Crystal  Space group  Method  Remark  Result  experimental value
ordered W0.5Mo0.5C  P-6m2  DFT (r2SCAN)  -  calculated band-gap energy 0.00 eV  band gap 0 eV (hexagonal, a metal, no gap)
PtAl3  Pnma  DFT (r2SCAN)  -  average volume per atom 16.3 Å³/atom  -
Ba2EuAu2  P-3m1  DFT (PBE)  -  largest atomic magnetic moment 6.80 Bohr magnetons; magnetisation μ0M 0.40 T; abs(P(EF)) 29 %; ferromagnetic stabilization energy relative to the lowest competing magnetic order 9 meV per magnetic atom  -
YPdAs  P4/nmm  r²SCAN+rVV10  -  average volume per atom 19.5 Å³/atom  -
Mg2Ir2Al  I4/mmm  DFT (r2SCAN)  -  mass density 9.98 g cm⁻³; decomposition energy (negative if stable) 19 meV/atom; atomisation energy per atom 4.91 eV atom⁻¹; Fermi-level density of states 0.17 per eV per atom  -
TlCuSc2Se4  R3m  DFT (r2SCAN)  -  average volume per atom 23.8 Å³/atom  -
Sn displaced from its lattice site in InP  -  VASP (LDA)  -  min. incident e⁻ energy for displacement 437 keV; Frenkel pair formation energy 5.34 eV; activation barrier for pair recombination 0.668 eV; relaxation volume ΔV per pair -5.38 Å³  -
SrSc4Si4  Pmmn  DFT (r2SCAN)  -  largest atomic magnetic moment 0.07 Bohr magnetons; magnetisation μ0M 0.01 T; abs(P(EF)) 16 %; ferromagnetic stabilization energy relative to the lowest competing magnetic order 8.8 meV per magnetic atom  -
HgSb2O6  P-31m  DFT (r2SCAN)  -  enthalpy of formation -1.28 eV atom⁻¹  -
MgWO4  F-43m  DFT (r2SCAN)  -  electron density-of-states effective mass 5.75 m_0; smallest principal value of the conduction-band effective mass tensor 2.93 m_0; electron effective mass in the heaviest direction 2.93 m_0; energy separation to the next conduction band at the CBM 0.60 eV; hole density-of-states effective mass 16.49 m_0; minimum eigenvalue of the hole effective-mass tensor 3.83 m_0  -
Ta2SiO7  C2  r²SCAN+rVV10  -  mass density 6.96 g cm⁻³; decomposition energy (negative if stable) 36 meV/atom; atomisation energy per atom 7.22 eV atom⁻¹  -
LiCd7PdRh15O32  R3m  the Wannier-Mott model (on r²SCAN's masses and permittivity)  by the Wannier-Mott model  calculated electron–hole binding energy counted in the optical gap E_opt 0.17 eV  -
CsCl-type NiBe  -  DFT (PBE)  -  mass density 6.31 g cm⁻³; decomposition energy (negative if stable) -148 meV/atom; atomisation energy per atom 4.71 eV atom⁻¹; Fermi-level density of states 0.54 per eV per atom  density 6.25 g/cm³ (B2)
CeIr(111) surface  Cmcm  r²SCAN+rVV10  -  electron work function 3.38 eV  -
diamond (C) doped with boron to 10^20.4 cm⁻³ at a growth temperature of 1700 °C  -  VASP (PBEsol)  an upper limit  log₁₀(compensating charge density/cm⁻³) 12  -
MgO: MgO with 1 B, 1 C and 1 H added, and 1 O removed, in charge state +2, structure 86f74a  -  DFT (r2SCAN)  -  E_rel (start = 0) -2.18 eV  -